Simulation summary

monoclinic ZrO<sub>2</sub>, oxygen–niobium complex (O<sub>i</sub>–Nb<sub>Zr</sub>), charge -2, spin 1/2, about C1 symmetry, nucleus: O with 1 Nb at 2.09 Å, 2 Zr at 2.09 to 2.17 Å and 2 O at 2.32 to 2.37 Å, part of the defect, 2.09 Å from the atom with the most spin
functional: HSE06
isotropic ¹⁷O hyperfine coupling a: -1.17 MHz
axial ¹⁷O hyperfine coupling b (A∥ = a + 2b): -4.95 MHz
quadrupole coupling eQVzz/h of ¹⁷O: 2.11 MHz
field-gradient asymmetry η: 0.73
net spin on the atom (in its Voronoi cell): 0.029 electrons
net p spin on the atom (in its PAW sphere): 0.009 electrons

HfZrO4 in Pc, Mn on Hf's site, polar orthorhombic phase, Hf and Zr in alternate (001) planes, charge 0, spin 3/2, about C1 symmetry, nucleus: O with 1 Mn at 1.90 Å, 1 Hf at 2.07 Å and 1 Zr at 2.21 Å, 1.9 Å from the atom with the most spin
functional: r2SCAN on HSE06 geometries
remark: in a test radical the isotropic part was over 25% off the all-electron value
isotropic ¹⁷O hyperfine coupling a: -0.36 MHz
axial ¹⁷O hyperfine coupling b (A∥ = a + 2b): 3.51 MHz

monoclinic HfO<sub>2</sub> in P2<sub>1</sub>/c, osmium substitutional on hafnium (Os<sub>Hf</sub>), charge -1, spin 1/2, about C1 symmetry, nucleus: O with 3 Hf at 2.07 to 2.12 Å, 2.69 Å from the atom with the most spin
functional: PBEsol on HSE06 geometries
isotropic ¹⁷O hyperfine coupling a: -33.2 MHz
axial ¹⁷O hyperfine coupling b (A∥ = a + 2b): -8.32 MHz
quadrupole coupling eQVzz/h of ¹⁷O: 0.98 MHz
net spin on the atom (in its Voronoi cell): 0.062 electrons

α-Al<sub>2</sub>O<sub>3</sub> in R-3c, lanthanum–calcium complex (La<sub>Al</sub>–Ca<sub>Al</sub>), charge 0, spin 1/2, about C1 symmetry, nucleus: O with 2 Al at 1.87 to 1.92 Å, 1 O at 2.14 Å, 1 La at 2.18 Å and 1 Ca at 2.24 Å, 2.14 Å from the atom with the most spin
functional: HSE06
isotropic ¹⁷O hyperfine coupling a: -72.8 MHz
axial ¹⁷O hyperfine coupling b (A∥ = a + 2b): -69.6 MHz
quadrupole coupling eQVzz/h of ¹⁷O: -6.91 MHz
field-gradient asymmetry η: 0.77
net spin on the atom (in its Voronoi cell): 0.412 electrons
net s spin on the atom (in its PAW sphere): 0.012 electrons